Calculated properties

Cu8P2S5 [Pmn21, #31] was studied in HSE06 hybrid DFT, where its computed Eg^dir equals 1.05 eV.
LaPaO4 [I41/a] was studied in HSE06 hybrid DFT, where its computed Eg^dir equals 4.95 eV and its crystal density equals 8.59 g/cc.
Ta7B2C6 [Immm, #71] was studied in r2SCAN meta-GGA, where its net magnetization equals 0.0 μ_B/atom.
PtGe23N32 [R-3m] was studied in r2SCANh, where its computed SOC-corrected band gap equals 3.13 eV, its crystal density equals 6.96 g/cc and its energy above the lowest-energy combination of other phases equals 147 meV/atom.
Within HSE06 hybrid DFT, K2SbH [I4mm, #107] is found to have a computed Eg^dir of 2.05 eV and a computed SOC-corrected band gap of 1.88 eV.
Within r2SCAN meta-GGA, RuSi2O6 [P42/mnm, #136] is found to have a crystal density of 5.36 g/cc, an energy above the lowest-energy combination of other phases of 166 meV/atom and a cohesive energy of 5.88 eV/atom.
InN [R3m] was studied in r2SCAN+rVV10, where its net magnetization equals 0.0 μ_B/atom.
Within r2SCAN+rVV10, against HSE06's band edges, Li on Mg's site in Mg6Pd5HfBr36 [P321] is found to have a depth ΔE of the deepest defect level from the closer of Ec and Ev of 0.96 eV and an acceptor charge transition level referenced to the VBM of 0.96 eV.